According to r²SCAN, a Zn atom (bonded to 4 O at 1.89 to 2.06 Å) in InGaZnO$_4$ (amorphous, low density, 4.75 g/cm³) (defect-free, quenched sample 3) (remark: such values missed their lab check; a learned potential made the glass) has a ⁶⁷Zn quadrupolar coupling constant C_Q of 27.1 MHz and an EFG tensor asymmetry of 0.72.
At the r2SCAN on r2SCAN+rVV10 geometries level, a surface O atom (bonded to H and Si, and to Al of the adsorbate; donating an H bond to O; 0.2 Å below the adsorbate-free surface's top heavy atom) beside the adsorbed product of the step O-AlMe2* + O3 → O-AlMe(CH2-OOOH)* (earlier: AlMe3 monomer binds at O-H and loses Me as CH4) on low-cristobalite SiO$_2$ (101) facet terminated by single silanols at 4.9/nm² (coverage 0.61 per nm²) (remark: the product may have lower forms) shows an O Bader charge (ground state) of -1.55 e and a Q$_{Bader}$ of O (final state, incl. core-hole charge) of -0.97 e.